Relaxed structures from a DFT study of a Ge vacancy near the interface of pseudomorphic Ge on Si(001)

They can include metastable forms and reference structures, such as a clean host or a free molecule. Learned potentials proposed many of the starting structures, and made any amorphous part.

A periodic cell (Ge119Si120, charge -4), relaxed in r2SCAN:
239
Lattice="12.174 0 0 0 12.174 0 0 0 33.8162" pbc="T T T"
Ge 7.912 0.611 0.717
Ge 11.563 1.827 0.718
Ge 3.041 3.046 0.715
Ge 6.694 4.263 0.717
Ge 10.346 5.48 0.717
Ge 1.824 6.697 0.718
Ge 5.477 7.915 0.716
Ge 9.129 9.131 0.718
Ge 0.607 10.348 0.716
Ge 4.26 11.566 0.717
Ge 12.172 0.001 2.185
Ge 3.65 1.219 2.183
Ge 7.302 2.437 2.185
Ge 10.954 3.654 2.185
Ge 2.434 4.871 2.186
Ge 6.085 6.09 2.186
Ge 9.738 7.305 2.187
Ge 1.213 8.522 2.187
Ge 4.868 9.74 2.186
Ge 8.52 10.958 2.185
Ge 1.826 0.61 3.645
Ge 5.475 1.829 3.644
Ge 9.128 3.046 3.646
Ge 0.607 4.263 3.645
Ge 4.26 5.481 3.647
Ge 7.911 6.698 3.647
Ge 11.562 7.915 3.65
Ge 3.041 9.131 3.646
Ge 6.695 10.349 3.646
Ge 10.346 11.567 3.645
Ge 6.083 0.001 5.105
Ge 9.738 1.22 5.107
Ge 1.218 2.436 5.105
Ge 4.87 3.655 5.108
Ge 8.519 4.87 5.11
Ge 12.173 6.087 5.11
Ge 3.65 7.306 5.11
Ge 7.304 8.524 5.111
Ge 10.954 9.743 5.111
Ge 2.433 10.957 5.108
Ge 7.91 0.612 6.566
Ge 11.567 1.827 6.567
Ge 3.043 3.049 6.568
Ge 6.695 4.262 6.575
Ge 10.347 5.478 6.573
Ge 1.824 6.697 6.574
Ge 5.478 7.915 6.572
Ge 9.13 9.133 6.576
Ge 0.608 10.352 6.574
Ge 4.26 11.563 6.569
Ge 0.003 0.007 8.037
Ge 3.652 1.219 8.025
Ge 7.3 2.431 8.037
Ge 10.959 3.648 8.033
Ge 2.436 4.871 8.037
Ge 6.084 6.088 8.036
Ge 9.74 7.304 8.038
Ge 1.217 8.525 8.036
Ge 4.869 9.74 8.038
Ge 8.518 10.964 8.034
Ge 1.83 0.627 9.495
Ge 5.473 1.813 9.496
Ge 9.132 3.041 9.494
Ge 0.607 4.266 9.499
Ge 4.26 5.484 9.501
Ge 7.912 6.697 9.498
Ge 11.567 7.915 9.501
Ge 3.043 9.128 9.501
Ge 6.698 10.346 9.5
Ge 10.346 11.572 9.495
Ge 4.871 3.643 10.949
Ge 2.431 10.97 10.945
Ge 9.739 1.219 10.969
Ge 1.237 2.455 10.972
Ge 8.524 4.866 10.954
Ge 0.014 6.093 10.968
Ge 3.652 7.307 10.972
Ge 7.294 8.516 10.966
Ge 10.955 9.745 10.957
Ge 6.067 12.158 10.972
Ge 7.905 0.596 12.424
Ge 11.575 1.842 12.423
Ge 3.058 3.091 12.447
Ge 6.694 4.262 12.407
Ge 10.349 5.488 12.416
Ge 1.828 6.706 12.448
Ge 5.48 7.907 12.445
Ge 9.132 9.123 12.418
Ge 0.613 10.348 12.408
Ge 4.246 11.522 12.442
Ge 12.171 -0.001 13.868
Ge 3.653 1.217 13.86
Ge 7.307 2.438 13.871
Ge 11.002 3.684 13.887
Ge 2.582 4.95 13.946
Ge 6.006 6.033 13.893
Ge 9.744 7.304 13.894
Ge 1.307 8.581 13.898
Ge 4.724 9.661 13.94
Ge 8.478 10.927 13.888
Ge 1.84 0.572 15.332
Ge 5.465 1.862 15.334
Ge 9.151 3.063 15.317
Ge 0.692 4.313 15.323
Ge 7.869 6.696 15.301
Ge 11.618 7.917 15.304
Ge 6.614 10.297 15.32
Ge 10.33 11.546 15.318
Ge 4.22 5.902 15.573
Ge 3.102 8.706 15.578
Ge 4.876 3.778 16.707
Ge 2.427 10.828 16.706
Ge 9.739 1.218 16.77
Ge 1.258 2.446 16.766
Ge 8.586 4.912 16.776
Ge 0.259 6.189 16.811
Ge 7.045 8.418 16.807
Ge 10.893 9.698 16.778
Ge 6.048 12.161 16.766
Si 10.482 5.529 18.135
Si 2.285 6.915 18.103
Si 5.002 7.686 18.079
Si 8.996 9.08 18.134
Si 7.894 0.599 18.157
Si 11.585 1.835 18.156
Si 3.098 3.083 18.16
Si 6.717 4.273 18.163
Si 0.589 10.335 18.164
Si 4.205 11.525 18.159
Si 3.652 1.216 19.497
Si 7.311 2.438 19.506
Si 10.986 3.675 19.5
Si 2.488 4.952 19.473
Si 6.049 6.098 19.5
Si 9.737 7.304 19.5
Si 1.246 8.513 19.51
Si 4.811 9.648 19.463
Si 8.492 10.931 19.5
Si 12.167 12.169 19.506
Si 0.652 4.296 20.834
Si 7.9 6.688 20.848
Si 6.648 10.307 20.828
Si 1.825 0.616 20.868
Si 5.479 1.818 20.868
Si 9.144 3.051 20.858
Si 4.279 5.449 20.906
Si 11.571 7.92 20.853
Si 3.024 9.158 20.906
Si 10.333 11.556 20.858
Si 9.738 1.216 22.218
Si 1.224 2.456 22.212
Si 8.516 4.869 22.222
Si 0 6.092 22.218
Si 3.651 7.303 22.232
Si 7.302 8.514 22.216
Si 10.959 9.739 22.225
Si 6.078 12.148 22.209
Si 4.874 3.629 22.255
Si 2.429 10.978 22.255
Si 7.908 0.6 23.574
Si 11.569 1.833 23.576
Si 3.04 3.036 23.602
Si 6.702 4.253 23.599
Si 10.348 5.476 23.58
Si 1.823 6.7 23.59
Si 5.48 7.909 23.59
Si 9.127 9.133 23.581
Si 0.601 10.355 23.599
Si 4.263 11.572 23.601
Si 7.307 2.423 24.95
Si 10.955 3.651 24.947
Si 9.738 7.304 24.942
Si 8.52 10.956 24.947
Si 12.169 0.009 24.951
Si 3.652 1.217 24.968
Si 2.43 4.87 24.954
Si 6.088 6.084 24.954
Si 1.215 8.523 24.954
Si 4.872 9.737 24.953
Si 1.823 0.605 26.322
Si 5.481 1.829 26.322
Si 9.131 3.038 26.312
Si 0.606 4.258 26.315
Si 4.259 5.479 26.316
Si 7.915 6.695 26.313
Si 11.561 7.913 26.312
Si 3.044 9.13 26.317
Si 6.696 10.35 26.316
Si 10.345 11.569 26.313
Si 6.085 -0.001 27.681
Si 9.738 1.217 27.68
Si 1.217 2.434 27.681
Si 4.869 3.654 27.681
Si 8.521 4.867 27.675
Si 12.17 6.086 27.675
Si 3.651 7.304 27.679
Si 7.305 8.522 27.676
Si 10.955 9.74 27.675
Si 2.433 10.954 27.681
Si 7.912 0.61 29.043
Si 11.564 1.825 29.043
Si 3.043 3.044 29.041
Si 6.696 4.264 29.042
Si 10.346 5.477 29.039
Si 1.823 6.695 29.038
Si 5.479 7.914 29.039
Si 9.13 9.132 29.04
Si 0.606 10.346 29.041
Si 4.259 11.566 29.042
Si 3.65 1.218 30.407
Si 7.302 2.436 30.405
Si 10.955 3.652 30.405
Si 2.433 4.87 30.405
Si 6.086 6.089 30.406
Si 9.737 7.304 30.401
Si 1.215 8.52 30.405
Si 4.868 9.739 30.405
Si 8.52 10.957 30.405
Si 12.173 12.172 30.406
Si 1.824 0.609 31.771
Si 5.477 1.828 31.771
Si 9.129 3.045 31.77
Si 0.607 4.262 31.769
Si 4.259 5.48 31.77
Si 7.912 6.698 31.769
Si 11.563 7.913 31.769
Si 3.042 9.131 31.769
Si 6.694 10.349 31.77
Si 10.346 11.566 31.77
Si 6.086 0 33.126
Si 9.737 1.218 33.126
Si 1.215 2.435 33.126
Si 4.868 3.654 33.126
Si 8.52 4.871 33.126
Si 12.172 6.087 33.126
Si 3.649 7.305 33.126
Si 7.303 8.523 33.126
Si 10.954 9.738 33.126
Si 2.433 10.956 33.126

A periodic cell (Ge119Si120, charge -3, net moment 1 μB), relaxed in r2SCAN:
239
Lattice="12.174 0 0 0 12.174 0 0 0 33.8162" pbc="T T T"
Ge 7.913 0.614 0.717
Ge 11.564 1.831 0.713
Ge 3.044 3.047 0.716
Ge 6.693 4.268 0.714
Ge 10.346 5.486 0.716
Ge 1.825 6.697 0.712
Ge 5.478 7.917 0.717
Ge 9.131 9.136 0.713
Ge 0.609 10.351 0.715
Ge 4.263 11.566 0.714
Ge 12.168 0.003 2.178
Ge 3.65 1.216 2.178
Ge 7.295 2.441 2.179
Ge 10.949 3.655 2.177
Ge 2.429 4.873 2.18
Ge 6.082 6.09 2.184
Ge 9.735 7.312 2.181
Ge 1.21 8.519 2.178
Ge 4.863 9.74 2.184
Ge 8.516 10.958 2.181
Ge 1.822 0.606 3.632
Ge 5.472 1.827 3.64
Ge 9.119 3.052 3.633
Ge 0.6 4.264 3.634
Ge 4.253 5.48 3.64
Ge 7.909 6.705 3.639
Ge 11.559 7.917 3.642
Ge 3.033 9.123 3.637
Ge 6.689 10.348 3.641
Ge 10.341 11.568 3.636
Ge 9.719 1.222 5.087
Ge 1.212 2.433 5.086
Ge 4.856 3.651 5.099
Ge 8.518 4.879 5.098
Ge 12.16 6.085 5.101
Ge 3.64 7.301 5.105
Ge 7.292 8.523 5.106
Ge 10.948 9.745 5.102
Ge 2.414 10.947 5.091
Ge 6.077 12.172 5.1
Ge 11.552 1.829 6.532
Ge 6.687 4.271 6.547
Ge 4.24 11.55 6.542
Ge 7.905 0.604 6.56
Ge 3.025 3.045 6.559
Ge 10.34 5.477 6.572
Ge 1.809 6.692 6.562
Ge 5.463 7.912 6.568
Ge 9.124 9.131 6.56
Ge 0.594 10.353 6.571
Ge 12.139 0.021 8.013
Ge 3.618 1.196 7.995
Ge 7.297 2.446 7.999
Ge 10.963 3.637 8.016
Ge 2.408 4.864 8.031
Ge 6.066 6.079 8.025
Ge 9.726 7.307 8.028
Ge 1.198 8.517 8.024
Ge 4.846 9.741 8.024
Ge 8.515 10.951 8.028
Ge 5.453 1.819 9.42
Ge 1.779 0.648 9.47
Ge 9.14 3.009 9.46
Ge 0.587 4.262 9.513
Ge 4.23 5.482 9.486
Ge 7.896 6.691 9.477
Ge 11.553 7.907 9.497
Ge 3.015 9.133 9.485
Ge 6.682 10.34 9.476
Ge 10.343 11.551 9.5
Ge 6.083 0.027 10.899
Ge 4.816 3.607 10.898
Ge 8.548 4.842 10.892
Ge 7.258 8.507 10.944
Ge 2.355 10.982 10.902
Ge 9.713 1.193 10.965
Ge 1.216 2.455 10.999
Ge 12.149 6.091 10.981
Ge 3.626 7.311 10.955
Ge 10.966 9.727 10.973
Ge 6.704 4.158 12.258
Ge 4.195 11.654 12.272
Ge 7.881 0.561 12.431
Ge 11.542 1.805 12.429
Ge 10.305 5.478 12.428
Ge 1.803 6.72 12.444
Ge 5.441 7.912 12.427
Ge 9.105 9.109 12.384
Ge 3.042 3.112 12.48
Ge 0.62 10.316 12.464
Ge 6.079 5.921 13.708
Ge 4.678 9.846 13.728
Ge 7.295 2.426 13.848
Ge 3.625 1.218 13.864
Ge 10.971 3.658 13.874
Ge 9.654 7.307 13.891
Ge 8.419 10.865 13.89
Ge 12.116 12.135 13.902
Ge 2.511 4.983 13.972
Ge 1.274 8.518 13.987
Ge 1.801 0.567 15.334
Ge 5.471 1.819 15.321
Ge 9.119 3.075 15.318
Ge 0.623 4.304 15.336
Ge 7.726 6.74 15.281
Ge 11.508 7.894 15.342
Ge 6.508 10.196 15.262
Ge 10.25 11.504 15.345
Ge 4.378 5.699 15.445
Ge 3.202 8.951 15.492
Ge 5.674 7.962 16.156
Ge 6.051 12.096 16.744
Ge 9.7 1.215 16.771
Ge 1.228 2.44 16.77
Ge 4.888 3.7 16.761
Ge 8.519 4.947 16.751
Ge 0.086 6.135 16.835
Ge 10.677 9.629 16.84
Ge 2.362 10.864 16.773
Si 2.141 6.817 17.92
Si 7.871 0.581 18.176
Si 11.556 1.823 18.16
Si 3.064 3.077 18.173
Si 6.729 4.277 18.178
Si 10.372 5.508 18.169
Si 0.475 10.278 18.175
Si 4.211 11.547 18.174
Si 8.725 8.99 18.328
Si 6.311 8.192 18.403
Si 2.458 4.987 19.423
Si 1.279 8.446 19.432
Si 3.659 1.229 19.515
Si 7.314 2.437 19.525
Si 10.972 3.667 19.515
Si 4.967 9.775 19.548
Si 12.164 12.159 19.51
Si 6.203 6.127 19.553
Si 9.747 7.284 19.591
Si 8.497 10.966 19.585
Si 0.664 4.295 20.83
Si 4.289 5.531 20.828
Si 3.079 9.12 20.825
Si 1.831 0.609 20.865
Si 5.484 1.844 20.888
Si 9.153 3.038 20.887
Si 11.633 7.914 20.856
Si 10.36 11.566 20.895
Si 7.977 6.642 20.989
Si 6.698 10.428 20.985
Si 1.235 2.457 22.209
Si 4.885 3.696 22.212
Si 0.024 6.084 22.229
Si 3.675 7.321 22.227
Si 10.992 9.729 22.229
Si 2.467 10.95 22.205
Si 6.094 0.066 22.314
Si 9.758 1.22 22.255
Si 8.565 4.824 22.315
Si 7.326 8.531 22.263
Si 7.94 0.64 23.64
Si 11.595 1.842 23.594
Si 3.061 3.062 23.578
Si 6.7 4.256 23.62
Si 10.397 5.471 23.627
Si 1.848 6.701 23.589
Si 5.491 7.924 23.607
Si 9.163 9.136 23.605
Si 0.641 10.353 23.585
Si 4.256 11.58 23.615
Si 0.025 0.007 24.949
Si 3.655 1.239 24.961
Si 7.316 2.451 24.998
Si 10.991 3.65 24.983
Si 2.453 4.877 24.956
Si 6.1 6.095 24.967
Si 9.763 7.307 24.966
Si 1.238 8.527 24.953
Si 4.881 9.75 24.967
Si 8.545 10.962 24.968
Si 1.837 0.623 26.326
Si 5.483 1.828 26.334
Si 9.152 3.061 26.339
Si 0.638 4.266 26.334
Si 4.274 5.483 26.326
Si 7.931 6.703 26.324
Si 11.587 7.923 26.323
Si 3.056 9.136 26.325
Si 6.711 10.355 26.325
Si 10.372 11.576 26.32
Si 6.095 0.002 27.69
Si 9.753 1.223 27.687
Si 1.232 2.441 27.696
Si 4.879 3.658 27.691
Si 8.537 4.883 27.695
Si 0.016 6.095 27.687
Si 3.662 7.309 27.686
Si 7.317 8.528 27.684
Si 10.973 9.748 27.684
Si 2.446 10.965 27.683
Si 7.923 0.615 29.046
Si 6.706 4.268 29.048
Si 1.838 6.703 29.049
Si 5.489 7.918 29.045
Si 9.143 9.139 29.043
Si 0.621 10.358 29.047
Si 4.269 11.568 29.049
Si 11.574 1.835 29.051
Si 3.056 3.049 29.055
Si 10.362 5.491 29.051
Si 0.006 0.007 30.411
Si 3.66 1.22 30.413
Si 7.311 2.44 30.409
Si 10.962 3.66 30.41
Si 2.44 4.876 30.412
Si 6.093 6.092 30.409
Si 9.747 7.315 30.41
Si 1.225 8.529 30.409
Si 4.875 9.742 30.41
Si 8.528 10.962 30.407
Si 1.831 0.614 31.774
Si 5.485 1.831 31.773
Si 9.134 3.051 31.773
Si 0.612 4.266 31.773
Si 4.266 5.485 31.772
Si 7.918 6.703 31.77
Si 11.571 7.922 31.771
Si 3.049 9.135 31.773
Si 6.701 10.353 31.77
Si 10.352 11.572 31.77
Si 6.09 0.002 33.127
Si 9.739 1.222 33.126
Si 1.219 2.439 33.127
Si 4.869 3.657 33.126
Si 8.521 4.876 33.126
Si -0.001 6.092 33.125
Si 3.654 7.308 33.128
Si 7.305 8.526 33.127
Si 10.958 9.745 33.126
Si 2.436 10.959 33.127

A periodic cell (Ge119Si120, charge -3, net moment 1 μB), relaxed in r2SCAN:
239
Lattice="12.174 0 0 0 12.174 0 0 0 33.8162" pbc="T T T"
Ge 7.911 0.61 0.718
Ge 11.564 1.827 0.718
Ge 3.041 3.045 0.717
Ge 6.694 4.263 0.718
Ge 10.346 5.48 0.718
Ge 1.824 6.697 0.718
Ge 5.477 7.915 0.717
Ge 9.129 9.131 0.718
Ge 0.607 10.348 0.717
Ge 4.26 11.566 0.717
Ge 12.173 0 2.185
Ge 3.65 1.218 2.183
Ge 7.302 2.437 2.185
Ge 10.954 3.653 2.185
Ge 2.433 4.871 2.186
Ge 6.085 6.089 2.186
Ge 9.737 7.305 2.187
Ge 1.214 8.522 2.186
Ge 4.868 9.74 2.186
Ge 8.52 10.958 2.185
Ge 1.826 0.609 3.644
Ge 5.475 1.828 3.644
Ge 9.128 3.046 3.645
Ge 0.606 4.263 3.645
Ge 4.26 5.481 3.646
Ge 7.911 6.697 3.647
Ge 11.563 7.914 3.648
Ge 3.041 9.13 3.645
Ge 6.695 10.349 3.645
Ge 10.346 11.566 3.645
Ge 6.083 0.001 5.105
Ge 9.737 1.219 5.106
Ge 1.217 2.436 5.105
Ge 4.869 3.655 5.107
Ge 8.52 4.87 5.11
Ge 12.172 6.087 5.11
Ge 3.65 7.306 5.11
Ge 7.304 8.524 5.11
Ge 10.955 9.742 5.111
Ge 2.433 10.956 5.107
Ge 7.91 0.611 6.566
Ge 11.565 1.827 6.566
Ge 3.042 3.049 6.568
Ge 6.694 4.261 6.573
Ge 10.346 5.478 6.573
Ge 1.823 6.696 6.572
Ge 5.478 7.915 6.571
Ge 9.13 9.133 6.574
Ge 0.607 10.351 6.573
Ge 4.26 11.562 6.568
Ge 0.001 0.007 8.035
Ge 3.651 1.219 8.024
Ge 7.3 2.431 8.035
Ge 10.958 3.648 8.033
Ge 2.434 4.872 8.037
Ge 6.084 6.087 8.034
Ge 9.738 7.305 8.037
Ge 1.217 8.524 8.034
Ge 4.868 9.739 8.037
Ge 8.518 10.963 8.033
Ge 1.828 0.627 9.493
Ge 5.474 1.812 9.493
Ge 9.131 3.04 9.494
Ge 0.605 4.266 9.499
Ge 4.259 5.484 9.499
Ge 7.911 6.697 9.498
Ge 11.566 7.914 9.499
Ge 3.042 9.128 9.498
Ge 6.697 10.345 9.5
Ge 10.345 11.571 9.494
Ge 4.872 3.642 10.944
Ge 2.43 10.97 10.942
Ge 9.738 1.219 10.967
Ge 1.236 2.455 10.971
Ge 8.523 4.866 10.954
Ge 0.011 6.094 10.968
Ge 3.651 7.306 10.969
Ge 7.293 8.516 10.968
Ge 10.954 9.745 10.955
Ge 6.067 12.158 10.97
Ge 7.904 0.595 12.422
Ge 11.573 1.842 12.422
Ge 3.06 3.088 12.441
Ge 6.692 4.261 12.406
Ge 10.346 5.489 12.418
Ge 1.828 6.706 12.446
Ge 5.477 7.906 12.445
Ge 9.132 9.122 12.419
Ge 0.612 10.35 12.405
Ge 4.244 11.524 12.438
Ge 12.169 -0.001 13.868
Ge 3.652 1.218 13.858
Ge 7.308 2.437 13.869
Ge 11.001 3.684 13.887
Ge 2.583 4.947 13.939
Ge 6.002 6.03 13.892
Ge 9.741 7.305 13.898
Ge 1.304 8.582 13.893
Ge 4.721 9.666 13.934
Ge 8.476 10.927 13.887
Ge 1.837 0.577 15.33
Ge 5.466 1.858 15.331
Ge 9.151 3.063 15.318
Ge 0.695 4.311 15.32
Ge 7.862 6.693 15.304
Ge 11.619 7.918 15.305
Ge 6.609 10.298 15.318
Ge 10.328 11.546 15.317
Ge 4.212 5.895 15.573
Ge 3.099 8.715 15.571
Ge 4.88 3.774 16.702
Ge 2.424 10.834 16.7
Ge 9.739 1.218 16.77
Ge 1.259 2.448 16.766
Ge 8.594 4.913 16.777
Ge 0.278 6.193 16.804
Ge 7.025 8.416 16.802
Ge 10.884 9.696 16.777
Ge 6.045 12.16 16.766
Si 10.494 5.534 18.137
Si 2.311 6.915 18.107
Si 4.986 7.688 18.097
Si 8.985 9.074 18.136
Si 7.893 0.598 18.156
Si 11.586 1.836 18.156
Si 3.103 3.081 18.159
Si 6.721 4.27 18.16
Si 0.585 10.337 18.16
Si 4.201 11.526 18.158
Si 3.652 1.216 19.499
Si 7.312 2.437 19.507
Si 10.99 3.677 19.501
Si 2.494 4.948 19.475
Si 6.046 6.089 19.503
Si 9.739 7.304 19.5
Si 1.255 8.519 19.506
Si 4.808 9.655 19.47
Si 8.489 10.93 19.5
Si 12.167 12.17 19.507
Si 0.653 4.298 20.837
Si 7.899 6.69 20.846
Si 11.577 7.918 20.848
Si 6.65 10.307 20.833
Si 1.825 0.616 20.869
Si 5.479 1.817 20.869
Si 9.146 3.052 20.857
Si 4.281 5.445 20.913
Si 3.024 9.162 20.913
Si 10.333 11.555 20.856
Si 9.739 1.217 22.218
Si 1.226 2.456 22.213
Si 8.514 4.87 22.22
Si 0.001 6.094 22.219
Si 3.652 7.304 22.234
Si 7.303 8.514 22.218
Si 10.963 9.739 22.221
Si 6.078 12.149 22.211
Si 4.876 3.625 22.261
Si 2.428 10.982 22.261
Si 7.908 0.6 23.574
Si 11.57 1.833 23.575
Si 3.04 3.035 23.605
Si 6.704 4.252 23.601
Si 10.346 5.478 23.579
Si 1.824 6.699 23.592
Si 5.48 7.909 23.592
Si 9.131 9.131 23.579
Si 0.601 10.356 23.601
Si 4.264 11.573 23.605
Si 10.954 3.652 24.945
Si 9.739 7.304 24.944
Si 8.522 10.956 24.946
Si 12.169 0.01 24.953
Si 3.652 1.217 24.971
Si 7.308 2.423 24.953
Si 2.431 4.87 24.955
Si 6.089 6.084 24.955
Si 1.215 8.524 24.955
Si 4.872 9.738 24.955
Si 1.823 0.606 26.323
Si 5.481 1.829 26.323
Si 9.133 3.038 26.314
Si 0.605 4.259 26.315
Si 4.26 5.479 26.317
Si 7.915 6.696 26.314
Si 11.562 7.913 26.314
Si 3.044 9.131 26.317
Si 6.698 10.35 26.315
Si 10.345 11.57 26.314
Si 6.087 -0.001 27.681
Si 9.738 1.217 27.682
Si 1.216 2.435 27.681
Si 4.87 3.655 27.682
Si 8.522 4.867 27.676
Si 12.171 6.086 27.677
Si 3.652 7.304 27.68
Si 7.306 8.522 27.677
Si 10.955 9.741 27.676
Si 2.433 10.954 27.682
Si 7.912 0.61 29.044
Si 11.565 1.825 29.044
Si 3.043 3.044 29.042
Si 6.697 4.264 29.043
Si 10.346 5.477 29.04
Si 1.824 6.695 29.04
Si 5.479 7.915 29.04
Si 9.13 9.133 29.041
Si 0.606 10.346 29.042
Si 4.26 11.566 29.043
Si -0.001 -0.001 30.406
Si 3.651 1.218 30.406
Si 7.303 2.437 30.406
Si 10.955 3.652 30.406
Si 2.433 4.87 30.405
Si 6.087 6.09 30.406
Si 9.738 7.305 30.403
Si 1.215 8.52 30.405
Si 4.869 9.74 30.405
Si 8.521 10.957 30.406
Si 1.825 0.609 31.771
Si 5.477 1.828 31.77
Si 9.129 3.045 31.77
Si 0.607 4.262 31.77
Si 4.259 5.48 31.769
Si 7.912 6.698 31.77
Si 11.563 7.913 31.77
Si 3.042 9.131 31.769
Si 6.695 10.349 31.77
Si 10.347 11.566 31.77
Si 6.086 0.001 33.127
Si 9.738 1.218 33.127
Si 1.215 2.435 33.127
Si 4.868 3.654 33.127
Si 8.52 4.871 33.127
Si 12.172 6.087 33.127
Si 3.65 7.305 33.127
Si 7.303 8.523 33.127
Si 10.955 9.739 33.127
Si 2.433 10.956 33.127
